Computed values

ZrNbN2 (P-6m2); r2SCAN; volume per atom 11.3 Å3/atom
HfTiO4 (P2/c); PBE; volume per atom 12.9 Å3/atom